First-principles data

The (1 0 0) facet of SrFePdGe2 (I-4m2, no. 119) (8.5-Å-thick slab) was studied in PBEsol, where its mean nearest-neighbour distance equals 2.542 angstrom, its geometric slab thickness excluding atomic radii equals 6.645 angstrom and its min. internuclear distance equals 2.371 angstrom.

Within r2SCAN, the (1 0 0) facet of ThSb2 (P4/nmm, no. 129) (10.9-Å-thick slab) is found to have a mean nearest-neighbour distance of 3.115 angstrom, a geometric slab thickness excluding atomic radii of 8.889 angstrom and a min. internuclear distance of 3.047 angstrom.

The (1 1 0) facet of B1 PbTe (11.5-Å-thick slab) was studied in PBEsol, where its mean nearest-neighbour distance equals 3.111 angstrom, its geometric slab thickness excluding atomic radii equals 9.052 angstrom and its min. internuclear distance equals 3.058 angstrom.

The (11-20) facet of InGa2AsSb2 (P3m1, no. 156) (4.4-Å-thick slab) was studied in PBE, where its mean nearest-neighbour distance equals 2.585 angstrom, its geometric slab thickness excluding atomic radii equals 3.173 angstrom and its min. internuclear distance equals 2.446 angstrom.

Within rev-vdW-DF2, a freestanding sheet of Sn2SSe (Pmc2_1, no. 26) (1-layer slab) is found to have a mean nearest-neighbour distance of 2.655 angstrom, a distance between the outermost atomic planes of 2.875 angstrom, an a-axis length of 4.158 angstrom and a cell length b of 4.329 angstrom.

The (0 1 0) facet of TaW2 (Fmmm, no. 69) (6.9-Å-thick slab) was studied in PBE, where its mean nearest-neighbour distance equals 2.746 angstrom, its geometric slab thickness excluding atomic radii equals 4.686 angstrom and its min. internuclear distance equals 2.713 angstrom.

The (100) surface of La2Sb (I4/mmm) (4.7 Å film) was studied in PBE, where its mean nearest-neighbour distance equals 3.228 angstrom, its geometric slab thickness excluding atomic radii equals 3.207 angstrom and its min. internuclear distance equals 3.193 angstrom.

Within PBEsol, the (110) surface of NiRhCuAl (Pmm2) (6.4 Å film) is found to have a mean nearest-neighbour distance of 2.502 angstrom, a geometric slab thickness excluding atomic radii of 4.578 angstrom and a min. internuclear distance of 2.451 angstrom.